PBE predicts that rock-salt calcium monoselenide [Fm-3m, #225] has an a of 5.959 Å. Measurements on it find a = 5.91 Å (host lattice for dilute Eu2+ doping).
r²SCAN0 gives the calcium manganese oxide CaMn2O4 [Pbcm, #57] a computed energy gap of 4.87 eV.